Computed values

At the DFT-PBEsol level, Ag1 Cd1 O4 Sb1 (I-4) (remark: without LO-TO splitting) shows an ω_max(Γ) of 682 cm^-1.
According to DFT-PBEsol, ZrRu2Zn (P4/mmm) has a bulk modulus B0 of 201 GPa.
According to MACE-MPA-0+D3(BJ) (machine-learned potential), As1 F4 (P1) (at 3 GPa) (remark: without LO-TO splitting) has an ω_max(Γ) of 720 cm^-1.
According to HISS, Nb1 Sn1 (P213) has a calculated band gap Eg of 0.00 eV.
According to optB88-vdW, NaLiNb2S4 (P-3m1) has a hole effective mass (harmonic mean over directions) of 0.641 m0, a VRH shear modulus G of 56.32 GPa, an aggregate Young's modulus Y (VRH) of 138.2 GPa, a C11 of 177.8 GPa and a C12 of 53.01 GPa.
According to DFT-PBEsol, Ba3 O9 Sn1 Ti2 (P-3m1) has a C33 of 319.5 GPa, a C44 of 104.5 GPa, an isotropic Poisson ratio (VRH) of 0.239, a polycrystalline P-wave velocity of 6.911 km/s, an aggregate shear-wave velocity VS of 4.049 km/s and a Debye characteristic temperature from elastic data of 568.6 K.
At the r2SCAN+D3(BJ) level, BaSr2Te3 (P-3m1) shows a volume per atom of 39.0 Å3/atom.
According to evGW0@r2SCAN, As2 Au3 Cs1 Rb2 (R-3m) has a calculated band gap Eg of 1.87 eV.